r2SCAN+rVV10 run on NiO (space group I4/mmm), spins parallel finished: maximum site-projected spin moment = 1.693 Bohr magnetons [expt.: NiO (Fm-3m): ordered moment 1.9 μB (for Ni)]
r2SCAN0 run on LaCuF₆ (space group R3̄m) finished: maximum site-projected spin moment = 1.280 Bohr magnetons
vdW-DF-cx run on Sr2LaRuO6 (space group P-1) finished: maximum site-projected spin moment = 1.892 Bohr magnetons
LDA run on BaNi₄InO₇ (space group F4̄3m), spins tetrahedral finished: maximum site-projected spin moment = 0.941 Bohr magnetons
rVV10+SOC run on UNBr (space group P4/nmm) finished: maximum site-projected spin moment = 1.673 Bohr magnetons, maximum absolute site-resolved orbital moment m_orb = 1.765 Bohr magnetons
TASK run on PrSeCl (space group P4/nmm) finished: maximum site-projected spin moment = 1.931 Bohr magnetons
HSEsol run on BiNi2GaO6 (space group R3), -2.4% biaxial strain in the (11-20) plane (remark: doubtful: the cell isn't fully relaxed) finished: maximum site-projected spin moment = 1.661 Bohr magnetons, energy relative to the unstrained structure = 10.62 meV atom⁻¹, mean in-plane normal stress in the tension-positive convention = -7.207 GPa
LAK run on IrTl₂SbO₈ (space group Cmmm) finished: maximum site-projected spin moment = 1.228 Bohr magnetons
vdW-DF2 run on Rb₃CrO₈ (space group I4̄2m) finished: maximum site-projected spin moment = 1.113 Bohr magnetons
vdW-DF-cx run on C₁₀H₁₄N₄NiO₁₀ (space group P1̄), at 2 GPa finished: maximum site-projected spin moment = 1.548 Bohr magnetons
TASK run on RbCrTe₂O₈ (space group P3̄) finished: maximum site-projected spin moment = 3.001 Bohr magnetons
HSE06 run on Ca₂Ru₃O₈ (space group C2/m) (remark: doubtful: the cell isn't fully relaxed) finished: maximum site-projected spin moment = 1.328 Bohr magnetons
HSE06 run on HfTaRu₂O₈ (space group C2/m) finished: maximum site-projected spin moment = 1.212 Bohr magnetons
PBEsol run on CoNbO₃ (space group R3̄) (remark: not the ground state) finished: maximum site-projected spin moment = 1.958 Bohr magnetons
N12-SX run on Sr₂FeTaO₆ (space group P4/mmm), +3% biaxial strain in the (001) plane, other dimensions held finished: maximum site-projected spin moment = 4.145 Bohr magnetons
r2SCAN run on Ba₂WCuO₆ (space group I4/mmm), +2% biaxial strain in the (001) plane finished: maximum site-projected spin moment = 0.696 Bohr magnetons, energy relative to the unstrained structure = 7.622 meV atom⁻¹, mean in-plane normal stress in the tension-positive convention = 4.239 GPa
TASK run on MgNiO₂ (space group Pmmm) finished: maximum site-projected spin moment = 1.550 Bohr magnetons
PBEsol+SOC run on Ba₂MnP₂O₈ (space group C2/m), +1.6% biaxial strain in the (001) plane finished: maximum site-projected spin moment = 4.462 Bohr magnetons, maximum absolute site-resolved orbital moment m_orb = 0.001 Bohr magnetons
HLE16 run on Ca2RuCuO6 (space group R3), on the lattice of Ca2RuAgO6 finished: maximum site-projected spin moment = 1.366 Bohr magnetons
HSE06 run on TiHf₂NbO₈ (space group C222) finished: maximum site-projected spin moment = 0.742 Bohr magnetons
HSE06 run on Fe₂Ga₂Se₅ (space group P3̄m1) (remark: not the ground state) finished: maximum site-projected spin moment = 3.593 Bohr magnetons
PBEsol run on Sr₂LuFeO₆ (space group Fm3̄m), +1% biaxial strain in the (001) plane (remark: not the ground state) finished: maximum site-projected spin moment = 2.344 Bohr magnetons, energy relative to the unstrained structure = 2.272 meV atom⁻¹, mean in-plane normal stress in the tension-positive convention = 3.194 GPa
PBEsol+SOC run on VTiTaO₆ (space group P4₂nm) finished: maximum site-projected spin moment = 1.652 Bohr magnetons, maximum absolute site-resolved orbital moment m_orb = 0.048 Bohr magnetons
PBEsol run on wolframite-type MnMoO₄ (space group P2/c), on the lattice of MgMoO4 finished: maximum site-projected spin moment = 4.142 Bohr magnetons
r2SCAN run on HfZrMoTiO₈ (space group P222) finished: maximum site-projected spin moment = 1.194 Bohr magnetons
PBEsol+SOC run on Mg4MnCd3S4Te4 (space group Cm), +4.5% uniaxial strain along [010] finished: maximum site-projected spin moment = 4.276 Bohr magnetons, maximum absolute site-resolved orbital moment m_orb = 0.021 Bohr magnetons
r2SCANh run on SrCuF4 (space group I4/mcm) finished: maximum site-projected spin moment = 0.789 Bohr magnetons
HSE06 run on LiRuSi2O6 (space group R3) finished: maximum site-projected spin moment = 0.697 Bohr magnetons
HSE06+D3(BJ) run on C₁₄H₂₂CuN₄ (space group P1̄) (remark: doubtful: the cell isn't fully relaxed) finished: maximum site-projected spin moment = 0.689 Bohr magnetons
HSE06 run on Mg₂MnCl₆ (space group C2/m), spins alternating (010) planes finished: maximum site-projected spin moment = 4.567 Bohr magnetons
PBEsol run on NaTbO₂ (space group R3̄m) finished: maximum site-projected spin moment = 5.798 Bohr magnetons
PBEsol run on Mn₃Si₄ (space group I4/mmm), spins ferromagnetic (remark: doubtful) finished: maximum site-projected spin moment = 0.294 Bohr magnetons